Computed values

| formula | symmetry | theory | theoretical Eg [eV] |
|---|---|---|---|
| TaPd | P4/nmm | HISS | 0.00 |
| MgBeSe2 | P-4m2 | HSE | 3.72 |